Simulation summary

With HSE06 ΔSCF on r2SCAN+rVV10 geometries, we obtain for a Xe atom (bonded to 2 F) of intact adsorbed XeF2 on surface-fluorinated ($\bar{1}$11)-oriented monoclinic HfO$_{2}$ (fluorine areal density 18.3 nm⁻²) (adsorbed at a surface density of 0.76 × 10¹⁴ per cm²) (remark: not checked against measurements; the surface is metastable, as it has a lower form; a bond of the surface opens; less sure, as electrons probably drifted into a level that the hole pulls down) a core-level Xe 3d5/2 binding-energy shift (relative to Xe bonded to 2 F in gaseous XeF2) of 0.27 eV.